Computed values

## hydroxylated α-cristobalite SiO2(101) (single silanols, 4.9 OH/nm²), band of the C-H stretch of CH2 bonded to C and N (the lower in wavenumber of 2 such; one mode per cell) at the reacting site after the step O-H* + Hf(NEtMe)4 → O-Hf(NEtMe)3* + HNEtMe, 1.6 nm² cell
r²SCAN+rVV10 results
remark: such values missed their lab check in r2SCAN+rVV10; the product may have lower forms
ω_harm: 2922 cm⁻¹
band position with Morse anharmonic correction: 2791 cm⁻¹
harmonic wavenumber ν̃ of the deuterated analogue (D instead of H): 2133 cm⁻¹

## Si, substitutional Sn impurity neighboring a H interstitial defect, charge -1, C3v symmetry, local vibrational mode: the 2nd highest of 2, a bend or wag of H across its bond to Si, 2-fold degenerate
RPBE at r²SCAN's lattice results
harmonic frequency calculated in the 64-atom host supercell with one k-point: 764 cm⁻¹